Computed values

Calculations on a (111̄)-oriented monoclinic Th₂HfO₆ surface in P2/c with r2SCAN meta-GGA yield a surface energy of 1.29 J/m2.